Computed values

| Crystal | Space group | Functional | Index of refraction for a-polarized light (589 nm) | b-axis refractive index at 589 nm | Refractive index along the c axis at 589 nm |
|---|---|---|---|---|---|
| BeB2C2 | Pmmn | r2SCAN shifted to the HSE06 gap | 3.56 | 2.55 | 3.48 |